crystal & symmetry & system & theory & mean outward shift of the defect site's first shell of neighbours [Å] & largest shift of a host atom [Å] \\
\hline
TiMo & Cmmm & neutral v_Ti center, 32-atom supercell & r2SCAN & -0.040 & 0.148 \\
YPaO₄ & I4₁/amd & neutral v_Pa center, 24-atom supercell & PBEsol & 0.126 & 0.161 \\
GeSi₉ & R3m & neutral v_Si center (site 7 of 9), 40-atom supercell & PBEsol & -0.567 & 1.919 \\
TaNbCo6 & Fm-3m & neutral Ta vacancy, 32-atom cell & PBEsol & -0.102 & 0.102 \\
Ti₂MoAl & Fm3̄m & neutral Al_Mo center, 32-atom supercell & PBEsol & 0.026 & 0.038 \\
Sr₂Pd₄As₂SbP & P4mm & neutral v_Sr center (17-fold site), 30-atom supercell & PBE & -0.006 & 0.097 \\
Mg₃ZnO₄ & R3̄m & neutral v_Mg center (site 1 of 2), 32-atom supercell & PBEsol & 0.128 & 0.159 \\
Ga₂AlN₃ & Cmc2₁ & neutral Al_Ga center (site 2 of 2), 24-atom supercell & PBEsol & -0.042 & 0.048 \\
La₄Y₂O₉ & P1̄ & neutral v_Y center, 30-atom supercell & PBEsol & 0.357 & 0.842 \\
trirutile MgSb₂O₆ & - & neutral v_Sb center, 36-atom supercell & PBEsol & 0.077 & 0.108 \\
rock-salt ZnO & Fm-3m & neutral Zn vacancy, 32-atom cell & PBEsol & 0.143 & 0.143 \\
Y₂Sc₃InN₆ & C2/m & neutral v_Sc center (site 1 of 2), 24-atom supercell & r2SCAN & 0.160 & 0.172 \\
Ti₂NbN₃ & Immm & neutral v_N center (site 1 of 2), 30-atom supercell & PBE & 0.066 & 0.086 \\
TiTaC2 & R-3m & neutral C vacancy (next to 6 Ta), 32-atom cell & PBEsol & 0.023 & 0.049 \\
Mo4S3Se3Te2 & P3m1 & neutral Te-on-Se antisite (site 1 of 3), 36-atom cell & PBE+D3(BJ) & 0.064 & 0.073 \\
HfTi₂VO₈ & Cmmm & neutral Va_O center (next to 1 Hf, 1 Ti and 1 V), 24-atom supercell & PBEsol & 0.259 & 0.343 \\
NaBi₃ & P6₃/mmc & neutral v_Na center, 24-atom supercell & PBEsol & -0.047 & 0.048 \\
KMo₂AgC₂ & P6̄m2 & neutral Ag_C center, 24-atom supercell & PBEsol & 0.395 & 0.403 \\
TiMoSSe₃ & P3m1 & neutral v_S center, 24-atom supercell & PBE+D3(BJ) & -0.008 & 0.079 \\
GeSSe & C2 & neutral Se_S center, 36-atom supercell & PBEsol & 0.043 & 0.068 \\
WSiC₂ & P3m1 & neutral W_Si center (site 1 of 2), 32-atom supercell & r2SCAN & 0.099 & 0.257 \\
alpha-Ta2C & P-3m1 & neutral Ta vacancy, 27-atom cell & r2SCAN & 0.087 & 0.087 \\
TaWSSe₃ & P3m1 & neutral v_S center, 24-atom supercell & r2SCAN+D3(BJ) & -0.027 & 0.041 \\
W₃MoS₄Te₄ & Pm & neutral v_S center (site 1 of 4), 24-atom supercell & r2SCAN+D3(BJ) & 0.101 & 0.171 \\
Co₂PtNi & Pmmm & neutral Ni_Co center, 32-atom supercell & PBEsol & 0.006 & 0.023 \\
FeNiSi₄ & R3̄m & neutral v_Si center (4-fold site), 24-atom supercell & PBE & 0.010 & 0.137 \\
GaAl₅As₄Sb₂ & P1 & neutral Ga_Sb center (next to 3 Al and 1 Ga), 24-atom supercell & PBEsol & -0.095 & 0.145 \\
Pb₂Bi₂Te₅ & P3̄m1 & neutral Te_Bi center, 36-atom supercell & r2SCAN+rVV10 & 0.124 & 0.315 \\
HfZrSe₂Te₂ & Pm & neutral v_Zr center, 24-atom supercell & PBE+D3(BJ) & -0.044 & 0.158 \\
Zr2CO & R-3m & neutral C vacancy, 28-atom cell & PBEsol & 0.057 & 0.064 \\
Sn₂Ge₃Si₇ & P3m1 & neutral v_Ge center (site 2 of 3), 36-atom supercell & r2SCAN & -0.155 & 0.373 \\
BiSb₃Te₆ & P1 & neutral v_Sb center (site 3 of 3), 30-atom supercell & PBE+D3(BJ) & -0.036 & 0.141 \\